{"compound": "Mg2VN3", "space_group": "Cc", "system": "neutral N vacancy, N-rich", "method": "r2SCAN", "formation enthalpy [eV]": 2.40}
{"compound": "CuIrO4", "space_group": "Cmmm", "system": "neutral O-site vacancy, O-rich", "method": "r2SCAN", "formation enthalpy [eV]": 1.72}
{"compound": "ruarsite (RuAsS)", "system": "neutral As-site vacancy, As-rich", "method": "r2SCAN", "formation enthalpy [eV]": 3.28}
{"compound": "zircon-type YAsO4", "system": "neutral O-site vacancy, O-rich", "method": "HSE06", "formation enthalpy [eV]": 2.94}
{"compound": "monoclinic Cu2SiS3", "system": "neutral Cu-site vacancy, Cu-rich", "method": "r2SCAN", "formation enthalpy [eV]": 0.37}
{"compound": "NiPdO2", "space_group": "R-3m", "system": "neutral O vacancy, O-rich", "method": "r2SCAN", "formation enthalpy [eV]": 2.61}
{"compound": "MgGeTeO6", "space_group": "P42nm", "system": "neutral O-site vacancy, O-rich", "method": "r2SCAN", "formation enthalpy [eV]": 2.79}
{"compound": "CdIn2S4", "space_group": "Fd-3m", "system": "neutral Cd-site vacancy, Cd-rich", "method": "r2SCAN", "formation enthalpy [eV]": 4.25}
{"compound": "Sc3GaO", "space_group": "Pm-3m", "system": "neutral Ga-site vacancy, Ga-rich", "method": "r2SCAN", "formation enthalpy [eV]": 3.65}
{"compound": "Sr2MgN2", "space_group": "I4/mmm", "system": "neutral N-site vacancy, N-rich", "method": "r2SCAN", "formation enthalpy [eV]": 0.90}
{"compound": "Pb2SiSe4", "space_group": "P21/c", "system": "neutral Se-site vacancy, Se-rich", "method": "r2SCAN", "formation enthalpy [eV]": 2.13}
{"compound": "MnIr8", "space_group": "I4/mmm", "system": "neutral Mn-site vacancy, Mn-rich", "method": "r2SCAN", "formation enthalpy [eV]": 3.33}
{"compound": "Mn4Ta2O9", "space_group": "P-3c1", "system": "neutral O-site vacancy, O-rich", "method": "r2SCAN+U", "formation enthalpy [eV]": 5.81}
{"compound": "AgCd2ScSe2S2", "space_group": "Cm", "system": "neutral Se-site vacancy, Se-rich", "method": "r2SCAN+rVV10", "formation enthalpy [eV]": 1.88}
{"compound": "Li2GeN2", "space_group": "I-42d", "system": "neutral N-site vacancy, N-rich", "method": "r2SCAN", "formation enthalpy [eV]": 3.23}
{"compound": "KPrPdO3", "space_group": "C2/m", "system": "neutral O-site vacancy, O-rich", "method": "r2SCAN", "formation enthalpy [eV]": 3.01}
{"compound": "CuAlTeSe", "space_group": "Cc", "system": "neutral Cu-site vacancy, Cu-rich", "method": "r2SCAN", "formation enthalpy [eV]": 0.21}
{"compound": "Mg3Al14O24", "space_group": "Cm", "system": "neutral O-site vacancy, O-rich", "method": "r2SCAN", "formation enthalpy [eV]": 6.88}
{"compound": "BiCu3S4", "space_group": "Pmn21", "system": "neutral Cu-site vacancy, Cu-rich", "method": "r2SCAN", "formation enthalpy [eV]": 0.71}
{"compound": "Bi2SiO5", "space_group": "Cmc21", "system": "neutral O vacancy, O-rich", "method": "r2SCANh", "formation enthalpy [eV]": 3.82}
{"compound": "HfMnFe4", "space_group": "F-43m", "system": "neutral Fe-site vacancy, Fe-rich", "method": "r2SCAN", "formation enthalpy [eV]": 2.19}
{"compound": "Rb2Pb2Se3", "space_group": "C2/c", "system": "neutral Se-site vacancy, Se-rich", "method": "r2SCAN+rVV10", "formation enthalpy [eV]": 2.59}
{"compound": "Hf4SiN3", "space_group": "P63/mmc", "system": "neutral N-site vacancy, N-rich", "method": "r2SCAN", "formation enthalpy [eV]": 3.13}
{"compound": "CsSnSbTe3", "space_group": "P3m1", "system": "neutral Te vacancy, Te-rich", "method": "r2SCAN+rVV10", "formation enthalpy [eV]": 1.89}
{"compound": "TiFeCoSi", "space_group": "F-43m", "system": "neutral Co-site vacancy, Co-rich", "method": "r2SCAN", "formation enthalpy [eV]": 0.86}
{"compound": "Ta3Zn2N", "space_group": "P4132", "system": "neutral N-site vacancy, N-rich", "method": "r2SCAN", "formation enthalpy [eV]": 3.97}
{"compound": "NdTa2N4", "space_group": "Cmcm", "system": "neutral N-site vacancy, N-rich", "method": "r2SCAN", "formation enthalpy [eV]": 2.84}
{"compound": "K2Sn2Se5", "space_group": "C2/c", "system": "neutral Se-site vacancy, Se-rich", "method": "r2SCAN", "formation enthalpy [eV]": 1.09}
{"compound": "Ta3Fe8Al", "space_group": "P3m1", "system": "neutral Fe vacancy, Fe-rich", "method": "r2SCAN", "formation enthalpy [eV]": 1.70}
{"compound": "thiogallate-type CdAl2S4", "system": "neutral Cd-site vacancy, Cd-rich", "method": "r2SCAN", "formation enthalpy [eV]": 4.63}
{"compound": "Hf8C4N", "space_group": "R-3m", "system": "neutral N vacancy, N-rich", "method": "r2SCAN", "formation enthalpy [eV]": 3.41}
{"compound": "La2O2(CO3)", "space_group": "C2/c", "system": "neutral La-site vacancy, La-rich", "method": "r2SCAN", "formation enthalpy [eV]": 13.40}